LDA run on tetragonal (P42/nmc) HfO2 with Ba on 3.12% of the cation sites and compensating vacancies on 1.56% of the O sites, clamped to the polar phase's (111) plane at -1% biaxial strain, in its own lowest orientation, one quasi-random Hf31BaO63 cell (remark: not checked against measurements; the tetragonal cell is distorted, and is tetragonal only on average) finished: mean electronic dielectric constant = 5.18
PBEsol run on monoclinic (P21/c) ZrO2 with La on 12.5% of the cation sites and Ta on 12.5% of the cation sites, stress-free, one quasi-random Zr24La4Ta4O64 cell (remark: not checked against measurements) finished: mean electronic dielectric constant = 5.38